Calculated properties

* Ca2SnSiO6 [C2/m]: hybrid DFT (HSE06) (remark: doubtful: the cell and its end members may not have kept one structure) ΔE<sub>mix</sub> vs. Cmcm CaSnO<sub>3</sub> and Cmcm CaSiO<sub>3</sub> 48.10 meV/atom